Q: What does harmonic transition-state theory on optB88-vdW//rev-vdW-DF2 give for the reaction Mo(CH2CHCH2)* → Mo* + CH2CHCH2* on Mo(321) (remark: the same calculation in rev-vdW-DF2 missed its lab check on barriers; the barrier may be too low, as DFT didn't follow the whole path)?
A: The lg(k_fwd/s⁻¹) at 200 °C is 6.6, the lg(k_fwd/s⁻¹) at 300 °C is 7.7, the lg(k_fwd/s⁻¹) at 400 °C is 8.6 and the log10 k_b (s⁻¹ per site, unit coverages) at 300 °C is 6.8.

Q: What does harmonic transition-state theory on r2SCAN+rVV10//rev-vdW-DF2 give for the reaction Al(N(CH3)2)Cl2* → AlCl2* + N(CH3)2* on Al-terminated Al3Ti(110) (remark: the same calculation in rev-vdW-DF2 missed its lab check on barriers)?
A: The lg(k_fwd/s⁻¹) at 200 °C is 3.1, the lg(k_fwd/s⁻¹) at 300 °C is 5.0, the lg(k_fwd/s⁻¹) at 400 °C is 6.3, the log10 k_b (s⁻¹ per site, unit coverages) at 300 °C is 7.4 and the log10 of the reactive sticking probability at 300 °C is 0.0.

Q: What does harmonic transition-state theory on rev-vdW-DF2 give for the reaction Ru(CH3C(O)CHC(CH2)O)* → Ru* + CH3C(O)CHC(CH2)O* on Ru(10-11) (remark: this method missed its lab check on barriers)?
A: The lg(k_fwd/s⁻¹) at 200 °C is 5.7, the lg(k_fwd/s⁻¹) at 300 °C is 7.0, the lg(k_fwd/s⁻¹) at 400 °C is 7.9 and the log10 k_b (s⁻¹ per site, unit coverages) at 300 °C is 4.8.

Task: estimate the harmonic transition-state theory on rev-vdW-DF2 result for the surface dissociation step CCHCHCHC* + * → CCHCHCC* + H* on Al/Ni-terminated NiAl(110) (remark: this method missed its lab check on barriers; a much lower path may exist).
Answer: lg(k_fwd/s⁻¹) at 200 °C -7.1, lg(k_fwd/s⁻¹) at 300 °C -3.6, lg(k_fwd/s⁻¹) at 400 °C -1.1 and log10 k_b (s⁻¹ per site, unit coverages) at 300 °C 1.2

Q: What does harmonic transition-state theory on rev-vdW-DF2 give for CH₂OH* decomposition to CH₂* + OH* on an Si-terminated MnP-type RhSi(011) slab with axes labelled so that b < a < c (remark: this method missed its lab check on barriers)?
A: The lg(k_fwd/s⁻¹) at 200 °C is 8.2, the lg(k_fwd/s⁻¹) at 300 °C is 8.8, the lg(k_fwd/s⁻¹) at 400 °C is 9.3 and the log10 k_b (s⁻¹ per site, unit coverages) at 300 °C is -1.5.

Q: What does harmonic transition-state theory on r2SCAN+rVV10//rev-vdW-DF2 give for SiI₃N(C(CH₃)(NCH₃))(CH₃)* → Me-amd* + SiI₃* on the Ni/Si-terminated NiSi(111) surface (Me-amd: N,N'-dimethylacetamidinate) (remark: the same calculation in rev-vdW-DF2 missed its lab check on barriers; a lower, chelated state may have been missed; a lower path, on which other bonds change too, may exist; only an estimate, as no saddle converged)?
A: The lg(k_fwd/s⁻¹) at 200 °C is 3.1, the lg(k_fwd/s⁻¹) at 300 °C is 4.8 and the lg(k_fwd/s⁻¹) at 400 °C is 6.0.

Q: What does harmonic transition-state theory on rev-vdW-DF2 give for the reaction of Rh(CH₂CHCH₂)* with H* forming Rh* and CH₃CHCH₂* on Rh(111) (remark: this method missed its lab check on barriers; the saddle is only one stage's, and another may be higher; DFT didn't follow the whole path)?
A: The log10 of the forward rate constant in site⁻¹ s⁻¹ at 200 °C and unit coverages is 3.7, the log10 of the forward rate constant in site⁻¹ s⁻¹ at 300 °C and unit coverages is 5.2, the log10 of the forward rate constant in site⁻¹ s⁻¹ at 400 °C and unit coverages is 6.3 and the log10 k_b (s⁻¹ per site, unit coverages) at 300 °C is 10.8.

Task: estimate the harmonic transition-state theory on optB88-vdW//rev-vdW-DF2 result for CH₂CH* + O* -> CH₂C* + OH* on Ni (111) (remark: the same calculation in rev-vdW-DF2 missed its lab check on barriers).
Answer: log10 of the forward rate constant in site⁻¹ s⁻¹ at 200 °C and unit coverages 2.6, log10 of the forward rate constant in site⁻¹ s⁻¹ at 300 °C and unit coverages 4.5, log10 of the forward rate constant in site⁻¹ s⁻¹ at 400 °C and unit coverages 5.8 and log10 k_b (s⁻¹ per site, unit coverages) at 300 °C 3.1